{"formula": "Mn3Ni4Pt", "sg": "C2/m", "xc": "HSE", "DOS near EF (about ±0.4 eV) [states/eV per atom]": 0.320, "spin polarisation near the Fermi level [%]": -38.29, "maximum atom-resolved spin moment [μ_B]": 3.982}
{"formula": "YRhGa", "sg": "Pnma", "xc": "HSE", "DOS near EF (about ±0.4 eV) [states/eV per atom]": 0.446}
{"formula": "CoNi5V2", "sg": "I4/mmm", "xc": "GGA-PBEsol", "DOS near EF (about ±0.4 eV) [states/eV per atom]": 1.161, "spin polarisation near the Fermi level [%]": 26.55, "VRH shear modulus G [GPa]": 114.8, "isotropic Young's modulus in the Voigt–Reuss–Hill (VRH) scheme [GPa]": 297.7, "maximum atom-resolved spin moment [μ_B]": 0.460, "mixing energy relative to VCo3 and VNi3 in the Pm-3m structure [meV/atom]": -18.02}
{"formula": "AlCo2Si2", "sg": "P-3m1", "case": "substitutional Li impurity at the Al site, 16.7% Li", "xc": "r²SCAN", "DOS near EF (about ±0.4 eV) [states/eV per atom]": 0.404}
{"formula": "Ti2MnIr2NiAl2", "sg": "P-4m2", "case": "Au substituting for Ir (site 1 of 2), 1 in 8", "xc": "HSE", "DOS near EF (about ±0.4 eV) [states/eV per atom]": 0.228}
{"formula": "LaNiP", "sg": "P63/mmc", "case": "substitutional O impurity at the P site, 1 in 12", "xc": "r2SCAN+rVV10", "DOS near EF (about ±0.4 eV) [states/eV per atom]": 0.472}
{"formula": "V9S8", "sg": "P1", "case": "neutral V vacancy (site 9 of 9), 34-atom cell", "xc": "HSE", "remark": "doubtful: the average over energy may be far from the value at the Fermi level itself, and can even change the other way", "DOS near EF (about ±0.4 eV) [states/eV per atom]": 0.373}
{"formula": "Mg3Rh3Ge", "sg": "R-3m", "case": "Zn substituting for Mg, 1 in 12", "xc": "r²SCAN", "DOS near EF (about ±0.4 eV) [states/eV per atom]": 0.203}
{"formula": "K2NiF4-type O4RuSr2", "case": "substitutional Sb impurity at the Ru site, 1 in 5", "xc": "GGA-PBEsol", "DOS near EF (about ±0.4 eV) [states/eV per atom]": 0.377}
{"formula": "Bi5La3Mg", "sg": "P63/mcm", "xc": "r²SCAN", "DOS near EF (about ±0.4 eV) [states/eV per atom]": 0.565}
{"formula": "PoTi", "sg": "P63/mmc", "case": "substitutional Hf impurity at the Ti site, 25% Hf", "xc": "v2-sregTM", "DOS near EF (about ±0.4 eV) [states/eV per atom]": 0.701}
{"formula": "1T-S2Ti", "case": "substitutional Br impurity at the S site, 1 in 18", "xc": "rVV10", "DOS near EF (about ±0.4 eV) [states/eV per atom]": 0.443}